Q: What does r2SCAN+U+rVV10 shifted to the HSE06 gap give for VBiNaCl6 (#163)?
A: The energy at which direct absorption first reaches 1 per micrometre is 3.33 eV, the theoretical E_onset − Eg is 0.24 eV, the energy at which direct absorption first reaches 10 per micrometre is 3.85 eV, the direct optical absorption coefficient α at λ = 589 nm is 0.00 per μm and the ideal PCE at 0.5 μm absorber thickness (direct transitions only) is 1.9 %.